DFT results

According to DFT (r2SCAN), BaSrZrPdO6 (F-43m) has a formation energy from the elements of -2.61 eV atom⁻¹.

According to vdW-DF2, AgNi₂Zn (P4/mmm) (at 6 GPa) (remark: without LO-TO splitting) has a highest optical phonon frequency at Γ of 239 cm⁻¹.